DFT results

HSE06 predicts that Si on Ga's site with added H near the interface of pseudomorphic Al0.25Ga0.75N on GaN(0001) (distance from interface 1 3.6 Å, within GaN, (0001) Ga-face in contact with Al0.25Ga0.75N) (remark: one site in one model; the passivant doesn't stay bonded at the defect; not checked against measurements) has a binding energy (positive if bound) relative to interstitial H 5.3 Å into the GaN (Fermi level at the VBM of GaN) of -0.31 eV and a binding energy (positive if bound) relative to interstitial H 5.3 Å into the GaN (Fermi level at mid-gap of GaN) of -0.31 eV.